[HISS] alpha-Al2O3 (space group R-3c), vacancy of Al, net spin 2 μB at charge -1 and 1 μB at charge -2, in a metastable form at charge -1 (remark: such values missed their lab check): PL FWHM (0 K, electron capture, initial charge -1) = 0.84 eV
[r2SCAN+rVV10] perovskite CaTiO3 with 7 Ti replaced by Zr in a supercell of 8 formula units, one quasirandom cell at its zero-stress lattice parameters, P-1 space group, pseudocubic axes ordered a ≤ b ≤ c (remark: not checked against measurements): lattice parameter a = 3.971 Å, cell parameter along the b axis = 3.980 Å, c = 3.981 Å, cell volume per formula unit = 62.90 Å^3, mean octahedron–anion–octahedron bond angle = 145.9 deg, largest deviation of α, β or γ from 90° = 1.9 deg